Computed values

substitutional N at a lattice site 2.3 Å below the stepped Mo(321) surface, N moves off-site on relaxation by rev-vdW-DF2 (remark: a host atom moved far off its site) => height h of N above the top atoms of the bare surface -3.31 Å, deviation of the nitrogen atom from the regular lattice position 1.18 Å, N–Mo nearest-neighbour distance 2.05 Å, net Bader charge of N -1.38 e, maximum displacement of the host atoms 1.48 Å